Simulation summary

Q: What does r2SCAN meta-GGA give for Re at the Si position (ReSi) in SiO2 (silica) (space group P6322) (8.33% Re-doped)?
A: The lattice parameter along the a axis is 5.040 Å, the length of lattice vector c is 8.726 Å, the average distance from the dopant site to its 4 nearest neighbors is 1.895 Å and the relative change in mean atomic volume is 2.022 %.